Simulation summary

According to rev-vdW-DF2, dizirconium silicide (R-3m) (remark: without LO-TO splitting) has a highest optical phonon frequency at Γ of 373 cm^-1.

At the MACE-MPA-0 (machine-learned potential) level, yttrium tantalate (Cmmm) (remark: without LO-TO splitting) shows a highest optical phonon frequency at Γ of 771 cm^-1. Measurements on YTaO4 (M fergusonite (monoclinic)) find a highest zone-centre phonon of 825 cm⁻¹ (Raman-active modes only, Raman spectroscopy).

At the PET-OMAD-S (machine-learned potential) level, Y2ScInN4 (P4mm) (remark: without LO-TO splitting) shows a highest optical phonon frequency at Γ of 614 cm^-1.

At the Stillinger-Weber (force field) level, HgZnSSe (P3m1) (remark: without LO-TO splitting) shows a highest optical phonon frequency at Γ of 423 cm^-1.